First-principles data

Sc2In3AlN6 (C2/m), (010) surface, 4.8 Å film by PET-OMAD-S (machine-learned potential) → surface energy 2.0 J/m²
rock-salt InN (Fm-3m), (001) surface, 14.0 Å film by DFT (LDA) (remark: doubtful: it includes the strain energy of another functional's geometry) → surface energy 1.1 J/m²
(100) Y2ScInN4 surface (I-4m2), thickness t = 4.8 Å by MACE-MPA-0 (machine-learned potential) → surface energy 0.8 J/m²
(11-20) SrCuSb surface (P63/mmc), thickness t = 4.5 Å by DFT-PBEsol → surface energy 0.8 J/m²